With MS-B86bl, we obtain for ruthenium dinitride (RuN2) (Pnnm, orthorhombic) a cell volume per atom of 9.0 Å3/atom.

With hybrid DFT (HSE06), we obtain for dilanthanum triselenide (La2Se3) (P2_1/m, monoclinic) a median optical transition energy of 5.275 eV.

With DFT (r2SCAN), we obtain for Cd2Mg4S2Te3Se (Cm, monoclinic) a CBM effective mass of 0.18 m_0.

Calculations on TlRbLi2TeSe (Pm, monoclinic) (m/n superlattice, m = 4, n = 4) with DFT (PBEsol) yield a CBM effective mass of 0.48 m_0.

Calculations on ordered ZrTe0.5Se0.5 (Pmc2_1, orthorhombic) (m/n superlattice, m = 1, n = 1) with PET-OMAD-S (machine-learned potential) yield a Hill shear modulus of 45.49 GPa, a Hill Young's modulus EH of 118.0 GPa, a max. Γ phonon freq. (computed cell) of 231.6 cm-1, a Hill-averaged Poisson ratio of 0.297, a speed of sound (longitudinal, polycrystalline) of 4.641 km s⁻¹ and a vt (polycrystal) of 2.493 km s⁻¹.

With DFT (PBEsol), we obtain for Au2MnRhS4 (P2, monoclinic) (m/n superlattice, m = 1, n = 1) a mean interatomic distance between rhodium and its 6 nearest neighbouring atoms of 2.346 Å and a mean interatomic distance between manganese and its 6 nearest neighbouring atoms of 2.301 Å.

With MS-B86bl, we obtain for Hf4GaSn (P4/mcc, tetragonal) (m/n superlattice, m = 1, n = 1) (remark: doubtful: it includes the strain energy of another functional's geometry) a formation energy of -0.39 eV per atom.

Calculations on Ag2Au2SnGeO4 (P-1) (2 + 2 superlattice) with DFT (PBEsol) yield a CBM effective mass of 0.52 m_0.

Calculations on ordered YSn0.5Ge0.5 (Amm2, orthorhombic) (m/n superlattice, m = 3, n = 3) with DFT (r2SCAN) yield a density of states N(E) averaged over approximately EF ± 0.4 eV of 0.493 states/eV per atom.

Calculations on Fe2Pd3Au (Cmmm, orthorhombic) with DFT (r2SCAN) (remark: doubtful: it includes the strain energy of another functional's geometry) yield a formation energy of -0.11 eV per atom.

With DFT (r2SCAN), we obtain for VMn2 (I4/mmm) a density of states N(E) averaged over approximately EF ± 0.4 eV of 1.092 states/eV per atom.

Calculations on cubic boron monoarsenide with GFN1-xTB (tight binding) yield a hole effective mass (harmonic mean over directions) of 0.201 m_0.